Calculated properties

hexagonal tantalum nitride Ta₂N (space group P6₃/mmc, #194) (on the lattice of Mo2N) was studied in HSE06, where its mean density of states in a window of roughly ±0.2 eV centred on EF equals 0.348 states/eV per atom. Within HISS, cubic intermetallic ScCu₄Zn (space group F-43m, #216) is found to have a mean density of states in a window of roughly ±0.2 eV centred on EF of 0.361 states/eV per atom. monoclinic Ta₄CN₃ (space group P2/m, #10) was studied in r2SCAN+SOC, where its mean density of states in a window of roughly ±0.2 eV centred on EF equals 0.302 states/eV per atom. Within N12, ScNiAl2 (space group Cmcm) is found to have a mean density of states in a window of roughly ±0.2 eV centred on EF of 0.448 states/eV per atom.